DFT results

According to DFT (PBE), Nb3As3IBr2 in Cm has a mean distance from I to its 2 nearest neighbours of 2.806 Å and a mean distance from Br to its 2 nearest neighbours of 2.662 Å.
At the DFT (PBE) level, SnPbCs2I5Cl in Pmmm, No. 47 shows a mean distance from I to its 2 nearest neighbours of 3.153 Å.
According to DFT (PBEsol), SnPbCs2IBr5 in Pmmm, No. 47 has a mean distance from I to its 2 nearest neighbours of 3.023 Å.